DFT results

Task: estimate the HSE06 result for NaDySeS (R3m) (remark: 4f levels left out).
Answer: calculated least direct gap 3.74 eV

Q: What does HSE06 give for CsTl(SeH)2 (I4/m)?
A: The calculated least direct gap is 2.55 eV, the calculated band gap with spin-orbit coupling is 2.34 eV and the calculated least direct gap with spin-orbit coupling is 2.35 eV.